Computed values

[rVV10] AlB₂N₃ in C2/m, no. 12: atomic volume = 11 Å^3/atom
[LDA] Pb2SSe in P4/mmm: unit cell dimension a = 4.211 angstrom, c-axis lattice parameter = 5.957 angstrom, density = 8.261 g/cm^3, average nearest-neighbor distance ⟨d_NN⟩ = 2.978 angstrom
[PBE] CsScSeTe in Fmmm, no. 69: theoretical smallest valence-to-conduction band gap at the same k-point = 1.808 eV
[PBE0] diamond cubic silicon in Fd3̄m, no. 227: theoretical E_gap = 1.8 eV [experiment: band gap = 1.12 eV (adamantine, 300 K)]